When AgSbF6 in Ia-3 is calculated with r2SCAN+SOC, the magnitude of the valence-band spin splitting is 0.00 meV, the valence-band spin-splitting coefficient α is 0.00 eV Å, the conduction-band spin splitting is 0.00 meV and the linear spin-splitting coefficient of the conduction band is 0.00 eV Å. When Sr3Ga2ZrO8 in P-3m1 is calculated with r2SCAN+SOC, the magnitude of the valence-band spin splitting is 0.00 meV, the valence-band spin-splitting coefficient α is 0.00 eV Å, the conduction-band spin splitting is 0.00 meV and the linear spin-splitting coefficient of the conduction band is 0.00 eV Å. When BaAu2F12 in P-43m is calculated with r2SCAN+SOC, the magnitude of the valence-band spin splitting is 6 meV and the conduction-band spin splitting is 0.00 meV. When lanthanum ultraphosphate (LaP5O14) in P2_1/c is calculated with r2SCAN+SOC, the magnitude of the valence-band spin splitting is 0.00 meV, the valence-band spin-splitting coefficient α is 0.00 eV Å, the conduction-band spin splitting is 0.00 meV and the linear spin-splitting coefficient of the conduction band is 0.00 eV Å. When MgSO4·H2O in C2/c is calculated with r2SCAN+SOC, the magnitude of the valence-band spin splitting is 0.00 meV, the valence-band spin-splitting coefficient α is 0.00 eV Å, the conduction-band spin splitting is 0.00 meV and the linear spin-splitting coefficient of the conduction band is 0.00 eV Å. When Cs2LiBiCl6 in Fm-3m is calculated with r2SCAN+SOC, the magnitude of the valence-band spin splitting is 0.00 meV, the valence-band spin-splitting coefficient α is 0.00 eV Å, the conduction-band spin splitting is 0.00 meV and the linear spin-splitting coefficient of the conduction band is 0.00 eV Å. When K2PaTaO6 in P4mm is calculated with r2SCAN+SOC, the magnitude of the valence-band spin splitting is 110 meV, the valence-band spin-splitting coefficient α is 0.55 eV Å and the conduction-band spin splitting is 19 meV. We ran r2SCAN+SOC on SrZrN2 in I-42d and found that its magnitude of the valence-band spin splitting is 31 meV and its conduction-band spin splitting is 0.00 meV. We ran r2SCAN+SOC on Ba2CaAg2S4 in C2/m and found that its magnitude of the valence-band spin splitting is 0.00 meV, its valence-band spin-splitting coefficient α is 0.00 eV Å, its conduction-band spin splitting is 0.00 meV and its linear spin-splitting coefficient of the conduction band is 0.00 eV Å. We ran r2SCAN+SOC on C10H10Br8N2Sn in P-1 and found that its magnitude of the valence-band spin splitting is 0.00 meV, its valence-band spin-splitting coefficient α is 0.00 eV Å, its conduction-band spin splitting is 0.00 meV and its linear spin-splitting coefficient of the conduction band is 0.00 eV Å. We ran r2SCAN+SOC on CaGa4Se7 in Pmn2_1 and found that its magnitude of the valence-band spin splitting is 4 meV and its conduction-band spin splitting is 0.00 meV. We ran r2SCAN+SOC on ZrMo2O8 in P-3m1 and found that its magnitude of the valence-band spin splitting is 0.00 meV, its valence-band spin-splitting coefficient α is 0.00 eV Å, its conduction-band spin splitting is 0.00 meV and its linear spin-splitting coefficient of the conduction band is 0.00 eV Å. We ran r2SCAN+SOC on Cu2CdGeTe2S2 in Fmm2 and found that its magnitude of the valence-band spin splitting is 47 meV, its valence-band spin-splitting coefficient α is 1.4 eV Å, its conduction-band spin splitting is 42 meV and its linear spin-splitting coefficient of the conduction band is 1.4 eV Å. We ran r2SCAN+SOC on Bi3O2S3 in I4/mmm and found that its magnitude of the valence-band spin splitting is 0.00 meV, its valence-band spin-splitting coefficient α is 0.00 eV Å, its conduction-band spin splitting is 0.00 meV and its linear spin-splitting coefficient of the conduction band is 0.00 eV Å. When RbAuI3 in C2/m is calculated with r2SCAN+SOC, the magnitude of the valence-band spin splitting is 0.00 meV, the valence-band spin-splitting coefficient α is 0.00 eV Å, the conduction-band spin splitting is 0.00 meV and the linear spin-splitting coefficient of the conduction band is 0.00 eV Å. When K2CdBrCl3 in Immm is calculated with r2SCAN+SOC, the magnitude of the valence-band spin splitting is 0.00 meV, the valence-band spin-splitting coefficient α is 0.00 eV Å, the conduction-band spin splitting is 0.00 meV and the linear spin-splitting coefficient of the conduction band is 0.00 eV Å. We ran r2SCAN+SOC on NaCd2F5 in Cmcm and found that its magnitude of the valence-band spin splitting is 0.00 meV, its valence-band spin-splitting coefficient α is 0.00 eV Å, its conduction-band spin splitting is 0.00 meV and its linear spin-splitting coefficient of the conduction band is 0.00 eV Å. When BaMg2(BO3)2 in P-1 is calculated with r2SCAN+SOC, the magnitude of the valence-band spin splitting is 0.00 meV, the valence-band spin-splitting coefficient α is 0.00 eV Å, the conduction-band spin splitting is 0.00 meV and the linear spin-splitting coefficient of the conduction band is 0.00 eV Å. When Cs2TlCl3 in R-3c is calculated with r2SCAN+SOC, the magnitude of the valence-band spin splitting is 0.00 meV, the valence-band spin-splitting coefficient α is 0.00 eV Å, the conduction-band spin splitting is 0.00 meV and the linear spin-splitting coefficient of the conduction band is 0.00 eV Å. When K2SnF4 in Fdd2 is calculated with r2SCAN+SOC, the magnitude of the valence-band spin splitting is 0.00 meV, the valence-band spin-splitting coefficient α is 0.10 eV Å and the conduction-band spin splitting is 3 meV. We ran r2SCAN+SOC on (NH4)2C6O8N6 in C2/m and found that its magnitude of the valence-band spin splitting is 0.00 meV, its valence-band spin-splitting coefficient α is 0.00 eV Å, its conduction-band spin splitting is 0.00 meV and its linear spin-splitting coefficient of the conduction band is 0.00 eV Å. We ran r2SCAN+SOC on Ag2CdSnSe2S2 in C2 and found that its magnitude of the valence-band spin splitting is 0.00 meV, its valence-band spin-splitting coefficient α is 0.21 eV Å, its conduction-band spin splitting is 0.00 meV and its linear spin-splitting coefficient of the conduction band is 0.28 eV Å. We ran r2SCAN+SOC on Sr2Ag2TeSF2 in P4mm and found that its magnitude of the valence-band spin splitting is 0.00 meV, its valence-band spin-splitting coefficient α is 0.11 eV Å, its conduction-band spin splitting is 0.00 meV and its linear spin-splitting coefficient of the conduction band is 0.20 eV Å. We ran r2SCAN+SOC on C13H18ClNO2 in P-1 and found that its magnitude of the valence-band spin splitting is 0.00 meV, its valence-band spin-splitting coefficient α is 0.00 eV Å, its conduction-band spin splitting is 0.00 meV and its linear spin-splitting coefficient of the conduction band is 0.00 eV Å.